DFT results

compound; space group; system; method; formation energy with Fermi level in mid gap [eV]
Cu₂MgSnTe₄; I4̄; Mg-on-Cu antisite (MgCu), 2c site (0, 0.5, 0.25), most favorable growth conditions for this defect; r2SCAN+rVV10 with HSE06 band edges; 0.39